Q: What does r²SCAN+rVV10 with HSE06 band edges give for the 2D heterostructure PtSTe/SnSe2 (remark: unreliable, as it has next to no gap; this method failed a lab check: barrier for holes)?
A: The valence band discontinuity ΔE_v (positive if higher in SnSe2) is -1.26 eV.

Task: estimate the r²SCAN+rVV10 with HSE06 band edges result for SrFI on BiClTe (remark: this method failed a lab check: barrier for holes).
Answer: valence band discontinuity ΔE_v (positive if higher in BiClTe) 1.27 eV

Q: What does r²SCAN+rVV10 with HSE06 band edges give for Bi2Te3 on ZrNCl (remark: this method failed a lab check: barrier for holes)?
A: The valence band discontinuity ΔE_v (positive if higher in ZrNCl) is -1.80 eV.

Task: estimate the r²SCAN+rVV10 with HSE06 band edges result for the 2D heterostructure PbI2/WS2 (remark: this method failed a lab check: barrier for holes).
Answer: valence band discontinuity ΔE_v (positive if higher in WS2) 0.941 eV

Task: estimate the r²SCAN+rVV10 with HSE06 band edges result for the 2D heterostructure MoSe2/SnSb2Te4 (remark: this method failed a lab check: barrier for holes).
Answer: valence band discontinuity ΔE_v (positive if higher in SnSb2Te4) 0.602 eV

Q: What does r²SCAN+rVV10 with HSE06 band edges give for the 2D heterostructure MoTe2/PtSSe (remark: this method failed a lab check: barrier for holes)?
A: The valence band discontinuity ΔE_v (positive if higher in PtSSe) is -0.861 eV.

Task: estimate the r²SCAN+rVV10 with HSE06 band edges result for the 2D heterostructure SrFI/ZrSe2 (remark: this method failed a lab check: barrier for holes).
Answer: valence band discontinuity ΔE_v (positive if higher in ZrSe2) 1.23 eV

Q: What does r²SCAN+rVV10 with HSE06 band edges give for the 2D heterostructure BiOCl/MoSe2 (remark: this method failed a lab check: barrier for holes)?
A: The valence band discontinuity ΔE_v (positive if higher in MoSe2) is 2.55 eV.

Q: What does r²SCAN+rVV10 with HSE06 band edges give for the 2D heterostructure arsenene/InSe (remark: this method failed a lab check: barrier for holes)?
A: The valence band discontinuity ΔE_v (positive if higher in InSe) is -0.727 eV.

Task: estimate the r²SCAN+rVV10 with HSE06 band edges result for the 2D heterostructure MoS2/ZrNCl (remark: this method failed a lab check: barrier for holes).
Answer: valence band discontinuity ΔE_v (positive if higher in ZrNCl) -1.16 eV

Task: estimate the r²SCAN+rVV10 with HSE06 band edges result for the 2D heterostructure Sb2Te3/In2Se3-down (remark: this method failed a lab check: barrier for holes).
Answer: valence band discontinuity ΔE_v (positive if higher in In2Se3-down) -0.187 eV

Q: What does r²SCAN+rVV10 with HSE06 band edges give for the 2D heterostructure Bi2Te3/In2Se3-tet (remark: this method failed a lab check: barrier for holes)?
A: The valence band discontinuity ΔE_v (positive if higher in In2Se3-tet) is 0.144 eV.

Task: estimate the r²SCAN+rVV10 with HSE06 band edges result for the 2D heterostructure BN/MoS2 (remark: this method failed a lab check: barrier for holes).
Answer: valence band discontinuity ΔE_v (positive if higher in MoS2) 0.465 eV

Q: What does r²SCAN+rVV10 with HSE06 band edges give for BiOCl on PtSe2 (remark: this method failed a lab check: barrier for holes)?
A: The valence band discontinuity ΔE_v (positive if higher in PtSe2) is 2.33 eV.

Q: What does r²SCAN+rVV10 with HSE06 band edges give for PtTe2 on Bi2Te3 (remark: unreliable, as it has next to no gap; this method failed a lab check: barrier for holes)?
A: The valence band discontinuity ΔE_v (positive if higher in Bi2Te3) is -1.00 eV.

Task: estimate the r²SCAN+rVV10 with HSE06 band edges result for the 2D heterostructure ZrS2/WSSe (remark: this method failed a lab check: barrier for holes).
Answer: valence band discontinuity ΔE_v (positive if higher in WSSe) 1.71 eV

Q: What does r²SCAN+rVV10 with HSE06 band edges give for the 2D heterostructure MoTe2/Mo0.25W0.75Se2 (remark: this method failed a lab check: barrier for holes)?
A: The valence band discontinuity ΔE_v (positive if higher in Mo0.25W0.75Se2) is -0.246 eV.

Task: estimate the r²SCAN+rVV10 with HSE06 band edges result for GeI2 on CdI2 (remark: this method failed a lab check: barrier for holes).
Answer: valence band discontinuity ΔE_v (positive if higher in CdI2) -0.411 eV

Task: estimate the r²SCAN+rVV10 with HSE06 band edges result for the 2D heterostructure CH/MoS2 (remark: this method failed a lab check: barrier for holes).
Answer: valence band discontinuity ΔE_v (positive if higher in MoS2) -0.852 eV

Q: What does r²SCAN+rVV10 with HSE06 band edges give for the 2D heterostructure MoSi2N4/InSe (remark: this method failed a lab check: barrier for holes)?
A: The valence band discontinuity ΔE_v (positive if higher in InSe) is -0.465 eV.

Task: estimate the r²SCAN+rVV10 with HSE06 band edges result for MoSTe on phosphorene (remark: this method failed a lab check: barrier for holes).
Answer: valence band discontinuity ΔE_v (positive if higher in phosphorene) -0.575 eV

Q: What does r²SCAN+rVV10 with HSE06 band edges give for the 2D heterostructure MoSe2/In2Se3-oct (remark: this method failed a lab check: barrier for holes)?
A: The valence band discontinuity ΔE_v (positive if higher in In2Se3-oct) is -1.12 eV.

Task: estimate the r²SCAN+rVV10 with HSE06 band edges result for the 2D heterostructure MoSSe/In2Se3-oct (remark: this method failed a lab check: barrier for holes).
Answer: valence band discontinuity ΔE_v (positive if higher in In2Se3-oct) -1.09 eV

Task: estimate the r²SCAN+rVV10 with HSE06 band edges result for the 2D heterostructure CdBr2/GaGeTe (remark: this method failed a lab check: barrier for holes).
Answer: valence band discontinuity ΔE_v (positive if higher in GaGeTe) 2.59 eV